Calculated properties

When CePd2Ga2 (No. 129) is calculated with PBEsol (remark: doubtful), the electronic density of states near the Fermi level (within about 0.2 eV) is 1.950 states/eV per atom.
When a Bi-on-W substitution in WMoS<sub>4</sub> (#187) (1 out of 4) is calculated with PBE+D3(BJ), the substitution energy is 6.26 eV.
When a sheet of Ga2SeS (R3m) (4 layers) is calculated with PBE+D3(BJ) (remark: doubtful), the VBM depth below vacuum is 5.84 eV.
In the lab, SiO2 (amorphous) shows an electron affinity of 0.9 eV (298 K). When the (110) surface plane of rutile-type silica (12.0 Å thin film) is calculated with HSE06, the electron affinity (EA) is 3.66 eV.
We ran PET-OMat-S (machine-learned potential) on Al7Ga (Fm-3m) and found that its atomic volume is 16.7 Å³ per atom.
As measured, TiO2 (anatase, I41/amd) has an ionisation energy of 7.3 eV (valence band maximum relative to vacuum). When the (010) surface plane of titanium dioxide-II (11.0 Å thin film) is calculated with PBE, the VBM depth below vacuum is 7.12 eV.
When a neutral Si vacancy (site 1 of 2) in MoSiC<sub>2</sub> (#156) (32 atoms per supercell) is calculated with r²SCAN, the avg. 1NN radial relaxation around the defect (+ outward, − inward) is 0.230 angstrom and the maximum displacement of a host atom from its unrelaxed position is 0.235 angstrom.
When TaSn2S3Se3 (Cm) is calculated with PBE+D3(BJ), the electronic density of states near the Fermi level (within about 0.2 eV) is 0.217 states/eV per atom.
We ran PBEsol on Ga<sub>3</sub>PAsSb (#44) (remark: doubtful: the gap is so narrow that the bands may be inverted) and found that its directional harmonic mean hole mass ⟨1/m<sub>h</sub>*⟩⁻¹ is 0.064 m0.
We ran MACE-MPA-0+D3(BJ) (machine-learned potential) on PbCdSSe (#160) and found that its atomic volume is 24.1 Å³ per atom.
Experimentally, HfO2 (amorphous) has a band gap of 5.7 eV (electron energy loss spectroscopy). When t-hafnia is calculated with PBEsol, the calculated bandgap energy is 4.57 eV.
We ran r²SCAN on a Mg-on-Al substitution in InAlPAs (#25) (1 out of 8) (remark: doubtful) and found that its substitution energy is 0.78 eV.
We ran PBEsol on the (010) surface of PtCu3 (C2/m) (4.1 Å film) and found that its mean nearest-neighbour distance is 2.503 angstrom, its slab thickness d between the centres of the outermost atoms is 2.632 angstrom and its closest atom–atom distance is 2.484 angstrom.
When a Mg-on-Al substitution (site 2 of 3) in Ga<sub>3</sub>Al<sub>3</sub>N<sub>5</sub>P (#156) (1 out of 9) is calculated with optB88-vdW (remark: doubtful: the cell isn't fully relaxed), the substitution energy is 0.92 eV.
When LiCuAl10O16 (P2/m) is calculated with PBEsol (remark: doubtful), the directional harmonic mean hole mass ⟨1/m<sub>h</sub>*⟩⁻¹ is 3.233 m0.
When a (101)-oriented slab of mercury (Hg) (thickness t ≈ 12 Å) is calculated with PBEsol, the cell parameter a is 3.792 angstrom, the cell parameter along the b axis is 5.043 angstrom, the mean nearest-neighbour distance is 3.155 angstrom and the z<sub>max</sub> − z<sub>min</sub> of the atomic positions is 10.27 angstrom.